Simulation summary

* MgO2 [Pa-3], -4.5% biaxial strain in the (001) plane: DFT-r2SCAN (remark: without LO-TO splitting) highest zone-center phonon 942 cm⁻¹
* Sc3Cu2Zn [P4/mmm]: DFT (LDA) volume 16.1 Å³ per atom